DFT results

According to optB88-vdW, Nb3WO8 in Cmmm (at 6 GPa) has a computed E_gap of 0.0 eV.